Simulation summary

At the HSE06 on r²SCAN+rVV10 geometries level, polar orthorhombic (Pca21) HfO2 with La on 6.25% of the cation sites and compensating vacancies on 1.56% of the O sites (stress-free, one quasi-random Hf30La2O63 cell, uniform polarization reversal with the polar and spacer layers swapping roles) (remark: not checked against measurements; may be too low, as this method's own top may lie elsewhere; another path to the same state is lower) shows a ferroelectric switching barrier of 45.5 meV per formula unit.
According to r²SCAN+rVV10, polar orthorhombic (Pca21) ZrO2 with Ni on 6.25% of the cation sites and compensating vacancies on 3.12% of the O sites (stress-free, one quasi-random Zr30Ni2O62 cell, uniform polarization reversal with oxygen crossing the cation planes, through Pbcm) (remark: not checked against measurements) has a ferroelectric switching barrier of 142.6 meV per formula unit, an energy of the switched state relative to the initial state, with the dopant sites unchanged of 27.8 meV per formula unit and a c-axis spontaneous polarization, half the polarization change on switching of 70.5 μC cm⁻².